Simulation summary

Formula & System & Method & Shortest C–Mo bond length between adsorbate and surface [Å] & Shortest O–Mo bond length between adsorbate and surface [Å] & Longest intra-adsorbate C-H bond length [Å] & C–O bond distance in the adsorbate [Å] & O–H bond distance in the adsorbate [Å] \\
\hline
CH2OH adsorbed on Mo(110) precovered with 1.1 PhMe per nm² & surface cell area 1.75 nm² & rev-vdW-DF2 & 2.33 & 2.33 & 1.13 & 1.48 & 0.99 \\